Calculated properties

We ran AM05 on Ba2CaAu (space group P4/mmm) and found that its electronic DOS in a window of about ±0.2 eV centered on the Fermi energy is 1.062 states/eV per atom and its average vF is 3.139 10⁵ m/s.